When HfTiSe4 [P2/m] is calculated with PET-OMAD-S (machine-learned potential) (remark: doubtful: it includes the strain energy of another functional's geometry), the mixing energy relative to HfSe2 and TiSe2 in the P-3m1 structure is 17.89 meV/atom.